Computed values

Q: What does transition-state theory on r²SCAN+rVV10 give for the reaction OH* + HexSH → C6H13S* + H2O (HexSH = hexanethiol) on amorphous HfO2 with 6.7 OH per nm² (1.19 nm² cell, gas at 10 Pa) (remark: this method missed its lab check on sticking probabilities; a higher saddle may lie on the way; an approximate top, which may be no true saddle; one patch of a glass that a learned potential made)?
A: The Arrhenius activation energy for reaction from the adsorbed state (250 °C) is 0.27 eV, the log10(A / s⁻¹) for the reaction from the adsorbed state at 250 °C is 12.5, the log10 of the first-order rate constant for reaction of the adsorbed species, in s⁻¹, at 250 °C is 9.9, the log10 of the rate constant of the reverse reaction in s⁻¹ at 250 °C is 11.0 and the decadic logarithm of the reaction probability per incident molecule at 250 °C is -0.1.

Q: What does rev-vdW-DF2//r²SCAN+rVV10 give for the reaction AlCl2* + F* + SiCl4(g) → AlCl3* + SiFCl3(g) at a top Al atom (originally bonded to 3 N and 3 F) on AlN(0001), with three F for every four top Al atoms (A = 1.33 nm² per surface cell) (remark: not checked against measurements; the polar slab has an unscreened field)?
A: The reaction energy of ligand uptake is -0.46 eV.

Q: What does r²SCAN give for an O atom (bonded to 1 In and 2 Ga at 1.83 to 2.15 Å) in amorphous InGaZnO4 (defect-free, quenched sample 6) (remark: such values missed their lab check; a learned potential made the glass)?
A: The oxygen-17 quadrupolar coupling C_Q is 5.42 MHz and the EFG asymmetry parameter η is 0.65.

Task: estimate the B2GP-PLYP-D3(BJ)//ωB97X-D3(BJ) result for gaseous SnHI (name: hydridoiodotin) (remark: not checked against measurements).
Answer: vertical ionisation energy (VIE) 8.74 eV, adiabatic IP 8.65 eV and adiabatic electron affinity EA_ad 1.54 eV

Q: What does PBEsol ΔSCF on r²SCAN+rVV10 geometries give for an F atom (bonded to B; F-B 1.34 Å) of intact adsorbed BF3 on α-cristobalite SiO2 (101) with silanol number αOH = 4.9 nm⁻² (single silanols) (θ = 0.61 nm⁻²) (remark: its lab check passed, but had no case like this)?
A: The F 1s XPS peak position on a binding-energy scale zeroed at the adsorbate-free surface's vacuum level and calibrated with one measured line is 692.16 eV.

Q: What does RPBE give for a single copper adatom on nickel (111) subjected to 1.5% in-plane biaxial compression?
A: The minimum adatom–Ni distance in the ground-state adsorption geometry is 2.41 Å, the adatom z coordinate at its ground-state site, with the clean surface's topmost atom at z = 0 is 1.92 Å, the Bader partial charge at the energetically preferred site is 0.09 e, the adatom local spin magnetic moment, magnitude, by Hirshfeld analysis at the energetically most favourable site is 0.05 μB and the relative energy of the hcp site with respect to the fcc site is 0.016 eV.

Task: estimate the GGA-PBEsol result for tetragonal (P42/nmc) HfO2 with Al on 12.5% of the cation sites and compensating vacancies on 3.12% of the O sites (clamped to the polar phase's (111) plane at 0% biaxial strain, in its own lowest orientation, one quasi-random Hf28Al4O62 cell) (remark: not checked against measurements; the tetragonal cell is distorted, and is tetragonal only on average).
Answer: shortest edge length of the pseudo-cubic unit cell 5.024 Å, middle pseudocubic lattice parameter 5.074 Å and largest pseudocubic lattice parameter 5.171 Å

Task: estimate the GGA-PBEsol result for In at the Σ17(410)[001] STGB in fcc Cu (solute concentration at the boundary of 1 atom/0.79 nm²) (remark: only its sign in r2SCAN was checked against measurements).
Answer: change in Griffith work of interfacial separation per solute atom (Rice-Wang, negative if embrittling), solute kept at the site where cleavage finds it -0.06 eV

Task: estimate the PBEsol + Landauer transport result for P substituting for Si at the Σ11 (113)[1-10] symmetric tilt grain boundary in fluorite CoSi2 (1.07 solute atoms per nm²) (remark: the same calculation in r2SCAN missed its lab check on pure metals' clean boundaries; may not be converged).
Answer: impurity-induced excess boundary resistance (resistance × area) 0.14 fΩ m², area-normalized resistance 2.01 fΩ m², average probability of electron reflection 62.0 % and Landauer–Büttiker conductance per unit area 0.3081 ×10¹⁵ S/m²

Q: What does r²SCAN+rVV10 give for the band of the symmetric Si-Cl stretch of Cl bonded to Si (mixed with the Si-Si stretch of Si bonded to three Cl and Si; one mode per cell) at the reacting site after the step SiHCl3(g) → SiCl3* + H* (at two bonded surface atoms (bare Si and bare Si)) on H-terminated Si(110) (apart from the reaction site) (A_cell = 1.3 nm²) (remark: not checked against measurements; this method's intensities are noisy on Si and Ge, and weak ones by twofold or more; the product may have lower forms)?
A: The infrared band strength per cell for out-of-plane polarisation is 39 km/mol.

Task: estimate the r²SCAN+rVV10 result for the reaction H(g) → H(surface) on initially clean W(110) after adsorption of 3.5 H atoms per nm² (A = 0.85 nm² per surface cell) (remark: this method missed its lab check).
Answer: ΔEr averaged over coverage from 0 to this value -3.21 eV

Task: estimate the HSE result for interstitial N (N_i) in monoclinic Ga2O3 (charge +2, spin 1/2, about C1 symmetry, nucleus: Ga with 3 O at 1.79 to 1.82 Å and 1 N at 1.98 Å, 1.98 Å from the atom with the most spin) (remark: the isotropic part lacks core polarization).
Answer: ⁶⁹Ga isotropic hyperfine coupling -40.6 MHz and Ga-69 dipolar hyperfine constant A_dip (A∥ = A_iso + 2A_dip) -2.64 MHz

Task: estimate the PW6B95-D3(BJ)//ωB97X-D3(BJ) result for an intermediate of the gas-phase silylation Ir(acac)(CO)2 + SiH4 → Ir(SiH3)(CO)2 + Hacac (singlet, whose only reacting bonds are the old Ir-O and the new Ir-Si; Hacac: acetylacetone (enol), acac: acetylacetonate) (remark: not checked against measurements).
Answer: enthalpy change from the free reactants at 298 K -16.8 kJ mol⁻¹

Task: estimate the LAK on r²SCAN geometries result for a Ga atom (bonded to 4 O; 3.39 Å from the defect) at interstitial H (charge -1; as H on metal; nearest metals Zn at 1.6 Å, Zn at 1.6 Å, In at 2.7 Å, Zn at 3.1 Å and Zn at 3.2 Å) in amorphous 1:3:6 indium-gallium-zinc oxide (remark: such values missed their lab check; a learned potential made the glass; usually not the lowest form at this charge; includes a lasting rearrangement of the glass).
Answer: ⁷¹Ga NMR quadrupolar coupling parameter C_Q 8.7 MHz

Q: What does ωB97M-V/C-PCM//B3LYP-D4 with no outer waters and a literature proton hydration energy give for the reaction [Fe(NH3)(H2O)5]³⁺ ⇌ [Fe(NH3)(OH)(H2O)4]²⁺ + H⁺ in aqueous solution (remark: the same calculation in ωB97M-V/SMD missed its lab check)?
A: The acid dissociation constant (pKa) at 25 °C is -13.7.

Task: estimate the r²SCAN+rVV10 result for ZrO2:Ca (Pca2₁, 3.12% cation-site substitution, 1.56% of O sites vacant for charge balance) ((001) film, εxx = εyy = -3%, single SQS cell (Zr31CaO63)).
Answer: effective coordination number of Ca 5.8, mean bond length at Ca sites 2.270 Å, effective coordination number of Zr 6.7, mean bond length at Zr sites 2.120 Å, effective coordination number of O 3.4 and mean bond length at O sites 2.120 Å